DFT results

r²SCAN+rVV10 shifted to the HSE06 gap gives AsP3 (Pm) a theoretical onset–gap separation (E_onset − E_gap) of 0.23 eV, a direct-transition absorption onset at α = 10 × 10⁴ cm⁻¹ of 1.96 eV, an α_dir(589 nm) of 11 per μm and a photovoltaic efficiency limit of a 0.5 μm film from direct optical transitions of 14.4 %.
r²SCAN shifted to the HSE06 gap gives Mg9Si5 (R-3) a theoretical onset–gap separation (E_onset − E_gap) of 0.43 eV, a direct-transition absorption onset at α = 10 × 10⁴ cm⁻¹ of 1.21 eV, an α_dir(589 nm) of 61 per μm and a photovoltaic efficiency limit of a 0.5 μm film from direct optical transitions of 8.3 %.
r²SCAN+rVV10 shifted to the HSE06 gap predicts that Ag2DyTbTe4 (Cmm2) (remark: 4f levels left out) has a theoretical onset–gap separation (E_onset − E_gap) of 0.48 eV, a direct-transition absorption onset at α = 10 × 10⁴ cm⁻¹ of 2.53 eV, an α_dir(589 nm) of 2.9 per μm and a photovoltaic efficiency limit of a 0.5 μm film from direct optical transitions of 19.7 %.
r²SCAN+rVV10 shifted to the HSE06 gap predicts that Cu2MnSnTe4 (I-42m) has a theoretical onset–gap separation (E_onset − E_gap) of 0.04 eV, a direct-transition absorption onset at α = 10 × 10⁴ cm⁻¹ of 1.33 eV, an α_dir(589 nm) of 19 per μm and a photovoltaic efficiency limit of a 0.5 μm film from direct optical transitions of 25.4 %.
r²SCAN+rVV10 shifted to the HSE06 gap predicts that Al2As4Sr3 (Pnnm) has a theoretical onset–gap separation (E_onset − E_gap) of 0.37 eV, a direct-transition absorption onset at α = 10 × 10⁴ cm⁻¹ of 2.98 eV, an α_dir(589 nm) of 3.4 per μm and a photovoltaic efficiency limit of a 0.5 μm film from direct optical transitions of 24.2 %.
r²SCAN shifted to the HSE06 gap gives CaYCuSe3 (Cmcm) a theoretical onset–gap separation (E_onset − E_gap) of 0.68 eV, a direct-transition absorption onset at α = 10 × 10⁴ cm⁻¹ of 3.52 eV, an α_dir(589 nm) of 0.00 per μm and a photovoltaic efficiency limit of a 0.5 μm film from direct optical transitions of 10.5 %.
r²SCAN+rVV10 shifted to the HSE06 gap gives P4Rb5 (C2/m) a theoretical onset–gap separation (E_onset − E_gap) of 0.20 eV, a direct-transition absorption onset at α = 10 × 10⁴ cm⁻¹ of 0.87 eV, an α_dir(589 nm) of 2.3 per μm and a photovoltaic efficiency limit of a 0.5 μm film from direct optical transitions of 17.3 %.
r²SCAN+rVV10 shifted to the HSE06 gap predicts that Na3Sm2TbTe6 (C2/m) (remark: 4f levels left out) has a theoretical onset–gap separation (E_onset − E_gap) of 1.04 eV, a direct-transition absorption onset at α = 10 × 10⁴ cm⁻¹ of 2.83 eV, an α_dir(589 nm) of 0.00 per μm and a photovoltaic efficiency limit of a 0.5 μm film from direct optical transitions of 4.5 %.
r²SCAN+U shifted to the HSE06 gap predicts that Mn2O24P6Ti3W (R3) has a theoretical onset–gap separation (E_onset − E_gap) of 0.03 eV, a direct-transition absorption onset at α = 10 × 10⁴ cm⁻¹ of 1.88 eV, an α_dir(589 nm) of 0.020 per μm and a photovoltaic efficiency limit of a 0.5 μm film from direct optical transitions of 18.6 %.
r²SCAN+rVV10 shifted to the HSE06 gap gives Cu2K2Te4Ti (C222) a theoretical onset–gap separation (E_onset − E_gap) of 0.52 eV, a direct-transition absorption onset at α = 10 × 10⁴ cm⁻¹ of 2.15 eV, an α_dir(589 nm) of 7.0 per μm and a photovoltaic efficiency limit of a 0.5 μm film from direct optical transitions of 19.3 %.
r²SCAN+U+rVV10 shifted to the HSE06 gap gives Fe2I8KPb (P1) a theoretical onset–gap separation (E_onset − E_gap) of 0.08 eV, a direct-transition absorption onset at α = 10 × 10⁴ cm⁻¹ of 2.48 eV, an α_dir(589 nm) of 7.1 per μm and a photovoltaic efficiency limit of a 0.5 μm film from direct optical transitions of 24.4 %.
r²SCAN+rVV10 shifted to the HSE06 gap gives P10Sr11 (Immm) a theoretical onset–gap separation (E_onset − E_gap) of 0.67 eV, a direct-transition absorption onset at α = 10 × 10⁴ cm⁻¹ of 2.07 eV, an α_dir(589 nm) of 12 per μm and a photovoltaic efficiency limit of a 0.5 μm film from direct optical transitions of 13.7 %.